Task: estimate the DFT-LDA result for CsK2InBr4 (#139).
Answer: elastic constant C44 4.00 GPa, highest zone-centre vibration of the computed cell 144.2 cm⁻¹, Poisson's ratio (Hill average) 0.328, longitudinal speed of sound in a polycrystal 3.038 km/s, transverse speed of sound in a polycrystal 1.538 km/s and elastic Debye temperature 156.9 K

Task: estimate the HLE16 result for the (100) surface of CuNb2O6 (#2) (3.6 Å film) (remark: not the ground state).
Answer: ionization potential 8.23 eV

Q: What does r2SCAN meta-GGA give for a neutral C monovacancy (site 2 of 3) in Zr2Ti3C5 (#166) (40-atom cell)?
A: The mean outward shift of the defect site's first shell of neighbours is 0.084 Å and the largest shift of a host atom is 0.107 Å.

Q: What does HSE06 hybrid DFT give for the (10-11) surface of Li2SrAg2P2 (#166) (3.7 Å film)?
A: The electron affinity is 2.64 eV.

Q: What does DFT (PBEsol) give for BaCaZnBi2 (#36)?
A: The shear modulus (Hill average) is 20.63 GPa, the Young's modulus (Hill average) is 51.73 GPa, the Poisson's ratio (Hill average) is 0.254, the longitudinal speed of sound in a polycrystal is 3.019 km/s, the transverse speed of sound in a polycrystal is 1.734 km/s and the elastic Debye temperature is 180.7 K.

Q: What does r2SCAN meta-GGA give for Ca4Al3GaO10 (Cm)?
A: The energy of mixing from Ca2Ga2O5 and Ca2Al2O5 in the Ima2 structure is -0.556 meV/atom.

Task: estimate the HSE06 hybrid DFT result for MgLa2Pt2Al3 (#8).
Answer: calculated band gap 0.00 eV

Task: estimate the DFT (PBEsol) result for the (0001) surface of PtPd3Cu3 (#148) (8.7 Å film).
Answer: work function 5.34 eV

Task: estimate the vdW-DF2 result for Ta replacing Zr in Zr2In9 (#164) (1 in 6).
Answer: density of states within about 0.4 eV of the Fermi level 0.446 states/eV per atom

Q: What does DFT (PBEsol) give for a neutral Ti monovacancy in TiNbMo6 (#123) (32-atom cell, from the pure elements)?
A: The formation energy is 4.20 eV.

Task: estimate the optPBE-vdW result for the (001) surface of TaPd2 (#139) (12.5 Å film).
Answer: work function 5.24 eV

Q: What does DFT (PBEsol) give for a neutral Ni monovacancy in Co7Ni2 (#162) (27-atom cell)?
A: The density of states within about 0.4 eV of the Fermi level is 1.116 states/eV per atom, the spin polarisation near the Fermi level is -62.02 %, the net spin moment of the cell is 38 μB and the largest spin moment on one atom is 1.811 μB.

Q: What does r2SCAN meta-GGA give for In4Al2P3SbAs2 (R3)?
A: The electron effective mass is 0.12 m_e.

Task: estimate the DFT (PBEsol) result for a neutral vanadium antisite on the Fe site in VFePt2 (#123) (32-atom cell, from the pure elements) (remark: doubtful).
Answer: formation energy -0.26 eV

Q: What does r2SCAN meta-GGA give for La2Cu3AuAs4 (#21)?
A: The density of states within about 0.4 eV of the Fermi level is 0.203 states/eV per atom.

Task: estimate the r2SCAN meta-GGA result for the (100) surface of IrB (#129) (4.3 Å film).
Answer: mean distance to the nearest neighbour 2.018 Å, distance between the film's outermost nuclei 2.767 Å and shortest distance between two atoms 1.975 Å